formula	symmetry	system	theory	result
MgPtPd<sub>2</sub>	#123	+2% biaxial strain in the (001) plane	PBEsol	softest optical mode frequency at q = 0 (negative if unstable) 121.2 cm⁻¹
fluorite-type PtAl<sub>2</sub>	#225	-	MACE-MPA-0 (machine-learned potential)	softest optical mode frequency at q = 0 (negative if unstable) 223.8 cm⁻¹
ScAl3N4	R3m	+0.75% biaxial strain in the (0001) plane	PBEsol	softest optical mode frequency at q = 0 (negative if unstable) 97.40 cm⁻¹; orientationally averaged electronic relative permittivity ε<sub>r</sub>,∞ 5.413; orientationally averaged refractive index in the long-wavelength limit 2.327; optical birefringence (extraordinary minus ordinary) -0.056
In2SSe2	C2/m	-	PET-MAD-S 1.6 (machine-learned potential)	softest optical mode frequency at q = 0 (negative if unstable) 26.55 cm⁻¹
3R-MoSe<sub>2</sub>	-	+0.5% uniaxial strain along [1-100]	LDA	softest optical mode frequency at q = 0 (negative if unstable) 167.6 cm⁻¹
Hf<sub>6</sub>NiGe<sub>2</sub>	#189	-1% uniaxial strain along [0001]	r2SCAN	softest optical mode frequency at q = 0 (negative if unstable) 97.50 cm⁻¹
CdZrO<sub>3</sub>	#62	-	SevenNet-0 (machine-learned potential)	softest optical mode frequency at q = 0 (negative if unstable) -28.62 cm⁻¹
ScInAu2O6	P2/m	-	PBEsol	softest optical mode frequency at q = 0 (negative if unstable) 71.27 cm⁻¹